Simulation summary

With r2SCAN+D3(BJ)-ATM, we obtain for Hf₂ZrGe₃N₈ (P1, No. 1) (remark: doubtful) a directionally averaged hole effective mass (harmonic mean) of 2.619 m_e.